With optB88-vdW, we obtain for Al3Ga2As5 (R3m) an electron effective mass m* of 0.07 m₀.
Calculations on Al4 Ga3 Zn1 (#44) with LDA yield a DOS near EF (about ±0.2 eV) of 0.356 states/eV per atom.
With PBEsol, we obtain for Na2PbGeSe4 (Cm) (+0.75% biaxial strain in the (010) plane) a strain energy Es of 0.295 meV per atom and an average in-plane normal stress (+ tensile, − compressive) of 0.248 GPa.
Calculations on Ni1 Pt1 W2 (#47) with optB88-vdW yield a formation energy from the elements of -0.07 eV per atom.